FePt2Ni (Pmmm), (110) surface, 6.5 Å film | GGA-PBEsol | magnetic moment: 1.13 μB/atom
ScTaB2 (Pmn21), (110) face, thickness t = 8.4 Å | GGA-PBEsol | D(E) averaged from about 0.2 eV below to about 0.2 eV above EF: 0.524 states/eV per atom
ZrHf5N6 (C2/m) | GGA-PBE | ΔHf: -1.76 eV atom⁻¹
tetragonal scheelite BiVO4 (I41/a), In substituting for Bi, 1 in 4 | GGA-PBEsol | theoretical largest eigenvalue gap in the neighborhood of the Fermi level: 1.899 eV | theoretical occupied-unoccupied gap: 1.899 eV
TiAl3O6 (R3) | RPBE | magnetic moment: 0.10 μB/atom
Au2Ni3Sn2 (C2/m), (001) surface, 15.1 Å film | AM05 | work function Φ: 4.16 eV
ordered Ga0.75Al0.25P0.5As0.5 (Cm), (010) face, thickness t = 9.9 Å | MS2 (remark: doubtful: it includes the strain energy of another functional's geometry) | surface energy: 0.82 J/m²
Cs3Sr2PbCl9 (P-3m1) | GGA-PBEsol | CBM effective mass: 0.69 m0
Ga2AlAs3 (P3m1), point defect Fe_Ga (site 1 of 2), 1 of 8 replaced | HSE | theoretical largest eigenvalue gap in the neighborhood of the Fermi level: 0.870 eV | theoretical occupied-unoccupied gap: 0.870 eV | net μ_spin per cell: 5 Bohr magnetons | largest single-site spin moment (m_max): 3.746 Bohr magnetons
SiPb (P63mc), (10-10) face, thickness t = 7.7 Å | SevenNet-0 (machine-learned potential) | surface energy: 0.41 J/m²
Si4H, isolated sheet | HSE06@PBE | IP: 5.10 eV
Ga6N5As (P3m1), neutral point defect V_N (site 2 of 5), supercell of 36 atoms | vdW-DF-C09 | D(E) averaged from about 0.4 eV below to about 0.4 eV above EF: 0.202 states/eV per atom
InAl2P3 (I-4m2), (100) face, thickness t = 4.0 Å | HSE06@PBE | IP: 6.09 eV
O3-type sodium thiochromite, (11-20) face, thickness t = 5.3 Å | BLYP | magnetic moment: 0.55 μB/atom
rocksalt cadmium(II) oxide, (110) face, thickness t = 10.1 Å | LDA | surface energy: 1.78 J/m² [experimental value: CdO (Fm-3m): mean surface energy 0.5 J/m² (rough surface enthalpy from heat of dissolution of powder, heat of solution calorimetry)]
NiFe (R-3m), (11-20) face, thickness t = 7.4 Å | GGA-PBEsol | work function Φ: 4.33 eV
Mg2SnSiN4 (Pm) | MACE-MPA-0 (machine-learned potential) | average volume per atom: 12.7 Å3/atom
Zr4PtPd3Si4 (Pm) | GGA-PBE | unit-cell parameter a: 6.658 Å | cell length b: 3.909 Å | lattice parameter c: 7.646 Å
CrReO4 (P-43m) | r2SCAN+rVV10 | theoretical largest eigenvalue gap in the neighborhood of the Fermi level: 0.234 eV | theoretical occupied-unoccupied gap: 0.234 eV
YCoGa5 (P4/mmm), neutral Co interstitial, 28-atom cell | GGA-PBE | maximum host-atom displacement: 0.296 Å
K2CaC2O6 (C2/m), neutral point defect V_K, 33-atom cell, μi = μi(pure element) | r²SCAN | formation energy: 4.48 eV
ordered Ge0.5Si0.5O2 (Cc) | GGA-PBE | theoretical minimum direct energy gap: 4.335 eV
ordered Ba0.5Ca0.5ZrO3 (Imm2), (100) face, thickness t = 11.7 Å | LDA | IP: 5.81 eV
ordered Ta3Sn0.5Si0.5 (Pm-3) | LDA | D(E) averaged from about 0.4 eV below to about 0.4 eV above EF: 0.999 states/eV per atom